Experimentally, W (Im-3m) has a bulk modulus of 323.2 GPa (298 K, isothermal). We ran GFN1-xTB (tight binding) on W (Im-3m) and found that its bulk modulus is 284 GPa.

When lead hafnium zirconium oxide (Pb3HfZr2O9) (P3m1, no. 156) is calculated with LAK, the mean electron mass is 0.38 m_e.

When LaSnScTiO6 (F-43m, no. 216) is calculated with AM05, the hole mass (harmonic mean over directions) is 0.891 m_e.

We ran PBEsol on strontium zirconium tin oxide (Sr2ZrSnO6) (P4/mmm, no. 123) and found that its energy of formation is -2.85 eV/atom.

When unstrained AlN (P63mc) is measured, the band gap is 6.1 eV (direct). We ran GLLB-SC on wurtzite AlN (P63mc) (+0.8% biaxial strain in the (10-10) plane) and found that its calculated smallest direct gap is 6.375 eV.

We ran PBEsol on calcium lutetium chromium oxide (CaLu2CrO6) (R-3, no. 148) and found that its net moment is 0.20 μB/atom.

We ran PET-OMat-S (machine-learned potential) on the Nb-Mo compound NbMo (Pm-3m, no. 221) and found that its volume is 16.9 Å³/atom.

We ran LDA on calcium selenide (CaSe2) (I4/mmm, no. 139) and found that its lowest optical phonon at the zone centre (negative if imaginary) is -32.97 cm⁻¹.

When BAlAsSb (Pmm2, no. 25) is calculated with MACE-MPA-0 (machine-learned potential) (remark: doubtful: it relaxed to a cell whose proportions differ from the given one's by over 8%), the shear modulus (Hill average) is 28.72 GPa and the Young's modulus (Hill average) is 76.86 GPa.

When tantalum tungsten molybdenum nitride (Ta4WMo3N8) (C2/m, no. 12) is calculated with LDA, the density of states within about 0.4 eV of the Fermi level is 0.396 states/eV per atom.

When D022 NbAl3 (I4/mmm) (+2.4% uniaxial strain along [001]) is calculated with PBEsol, the volume is 15.9 Å³/atom.

When magnesium zinc oxide (MgZnO2) (P-3m1, no. 164) (+2.4% uniaxial strain along [11-20]) is calculated with r2SCAN, the mean transverse strain is -0.575 %.

We ran GFN1-xTB (tight binding) on cobalt nickel silicide (CoNiSi4) (P4/mmm, no. 123) (+2% biaxial strain in the (001) plane) and found that its lowest optical phonon at the zone centre (negative if imaginary) is -64.57 cm⁻¹.

We ran PBEsol on CuInB2C2 (P-3m1, no. 164) (at 3 GPa) and found that its lattice constant a is 2.779 Å, its lattice constant c is 8.847 Å, its density is 6.286 g/cm³, its mean distance to the nearest neighbour is 1.931 Å and its mean distance from the Cu site to its 18 nearest neighbours is 2.521 Å.

We ran PBE on scandium antimonide (P6_3/mmc, no. 194) (remark: doubtful) and found that its density of states within about 0.2 eV of the Fermi level is 0.103 states/eV per atom.

We ran PBE+U on gadolinium copper phosphide (GdCu2P2) (P4/nmm, no. 129) and found that its largest spin moment on one atom is 6.900 μB.